Simulation summary

When a single Mn atom adsorbed on Au(111) at a biaxial strain of −3% is calculated with r²SCAN+rVV10, the adatom–Au bond length (shortest) at the lowest-barrier diffusion transition state is 2.54 Å, the adatom z coordinate at the saddle point of the easiest hop, with the clean surface's topmost atom at z = 0 is 1.92 Å, the Bader partial charge at the lowest-barrier hop's transition state is 0.89 e and the absolute Hirshfeld spin moment of the adatom at the saddle point of the easiest hop is 4.87 Bohr magnetons.